DFT results

1. amorphous InGaZnO4 (a-InGaZnO4), O atom (bonded to 1 In, 1 Ga and 2 Zn at 1.86 to 2.24 Å), defect-free, melt-quenched sample 7: HSE06 on r2SCAN geometries (remark: such values missed their lab check; a learned potential made the glass; the sign means little, as η is near 1) oxygen-17 quadrupolar coupling C_Q -1.20 MHz